Within RPBE//rev-vdW-DF2, the CH₂NH₂/Mo(111) adsorption system (remark: the same calculation in rev-vdW-DF2 missed its lab check) is found to have a formation energy (against CH4(g), NH3(g) and H2(g)) of 0.92 eV.
A Cl atom (bonded to Si; Cl-Si 2.14 Å; one of 2 alike) of intact adsorbed SiHCl3 on am-InGaZnO₄ with a surface OH concentration of 6.9 per nm² (surface coverage 0.86 nm⁻²) was studied in HSE06 ΔSCF on r2SCAN+rVV10 geometries (remark: its lab check passed, but had no case like this; one small patch, and a learned potential made the glass; the surface is metastable, as it has a lower form; at best metastable, as a reacted form is lower; a bond of the surface opens), where its core-level Cl 2p3/2 binding energy (from the vacuum level of the adsorbate-free surface, calibrated to one measured line) equals 203.99 eV.